r2SCAN predicts that KPbSb (No. 186) has a volume of 38.3 Å³/atom.
r2SCAN+U predicts that K2NiMnCl6 (No. 123) has a largest atomic moment of 4.40 μB, a magnetisation of 0.00 T and a lead of parallel spins over the best other order of -94 meV per magnetic atom.
PBE predicts that NaCuTe (P4/nmm) has a density of 5.13 g/cm³, an energy above competing phases of 29 meV/atom and a cohesive energy of 2.82 eV/atom.
r2SCAN+U gives NiO(OH) (No. 8) a largest atomic moment of 1.01 μB, a magnetisation of 0.35 T and a lead of parallel spins over the best other order of 3 meV per magnetic atom.
r2SCAN gives Ca5MgPb3 (P3m1) an energy of formation of -0.62 eV/atom.
r2SCAN gives Mn3Se4 (No. 65) a largest atomic moment of 4.30 μB, a magnetisation of 1.02 T, a size of the spin polarisation at Fermi level of 100 % and a lead of parallel spins over the best other order of 12 meV per magnetic atom.
r2SCAN gives RbMnTe2 (No. 119) an energy of formation of -0.75 eV/atom.
PBEsol gives CuCrS2 (No. 160) a density of 4.87 g/cm³.
r2SCAN+rVV10 gives CsPbClF2 (No. 127) a density of 5.26 g/cm³, an energy above competing phases of 106 meV/atom and a cohesive energy of 3.78 eV/atom.
PBE predicts that NdMg3 (R-3m) has a density of 3.40 g/cm³, an energy above competing phases of 39 meV/atom and a states at Fermi level of 0.92 per eV per atom.
HSE06 gives NaPS3 (No. 148) a theoretical least direct gap of 1.89 eV, a density of 2.58 g/cm³ and an energy above competing phases of 288 meV/atom.
r2SCAN predicts that BaCuNpS3 (Cmcm) has a net moment of 0.67 μB/atom.